Simulation summary

Formula; System; Functional; Remark; Maximum retarding force on the recoiling CH3 fragment [eV/Å]; Δz(CH3) at peak force [angstrom]; Polar emission angle of CH3 on clearing the surface [deg]; Lateral KE of the ejected CH3 as it comes clear [eV]; Rovibrational kinetic energy of CH3 as it clears the surface [eV]; Substrate kinetic energy as CH3 escapes from the surface [eV]
amorphous SiO2 with 2.1 OSiMe3 and 2.1 OH per nm²; recoil ejection of CH3 from the surface, T = 0 K, supercell area 1.45 nm², one trajectory following a 4.962 eV outward normal recoil of the whole CH3 species, with its C atom 0.92 Å deeper than the topmost atom and 1 C–Si bond to the surface; r2SCAN molecular dynamics; a learned potential made the glass; 3.06; 0.670; 51; 0.28; 0.01; 0.46